DFT results

alpha-alumina [R-3c], Ge substitutional on Al, charge 0, spin 1/2, about C3 symmetry, nucleus: Al with 6 O at 1.84 to 1.98 Å, 2.85 Å from the atom with the most spin, mean of 3 alike / HSE06 (remark: this charge is never the stable one) / ²⁷Al quadrupolar coupling constant: 1.95 MHz / electric field gradient asymmetry parameter: 0.76 / Voronoi spin population of the atom: -0.001 electrons / atomic p spin population ρp (PAW sphere): -0.001 electrons